DFT results

DFT (r2SCAN) predicts that ZrNbO$_{4}$ (Cmmm) has a formation enthalpy of -3.16 eV atom⁻¹.
DFT (r2SCAN) predicts that La$_{2}$Fe$_{5}$B$_{4}$ (Fmmm) has a formation enthalpy of -0.18 eV atom⁻¹.
DFT (r2SCAN) predicts that Na4LiPu3O12 (Im-3m) has a formation enthalpy of -2.35 eV atom⁻¹.
r2SCAN+rVV10 gives NpI$_{5}$ (P$\bar{1}$) a formation enthalpy of -0.80 eV atom⁻¹.
DFT (r2SCAN) predicts that Ag$_{2}$SnAsS$_{4}$ (P1) has a formation enthalpy of -0.20 eV atom⁻¹.
DFT (r2SCAN) gives WRu5Si4 (P4/mmm) a formation enthalpy of -0.54 eV atom⁻¹.
r2SCAN+rVV10 gives Cs$_{4}$KMg$_{3}$Br$_{12}$ (Im$\bar{3}$m) a formation enthalpy of -1.77 eV atom⁻¹.
DFT (r2SCAN) predicts that CaLa$_{2}$Cu (P4mm) has a formation enthalpy of -0.01 eV atom⁻¹.
DFT (r2SCAN) gives Pd6PtGe2 (R-3m) a formation enthalpy of -0.32 eV atom⁻¹.
DFT (r2SCAN) gives SrCuF4 (I41/a) a formation enthalpy of -2.98 eV atom⁻¹.
DFT (r2SCAN) predicts that La$_{2}$Rh$_{4}$Zn$_{3}$ (Cmce) has a formation enthalpy of -0.64 eV atom⁻¹.
DFT (r2SCAN) gives Li$_{2}$SiOS$_{2}$ (Cmc2$_{1}$) a formation enthalpy of -1.73 eV atom⁻¹.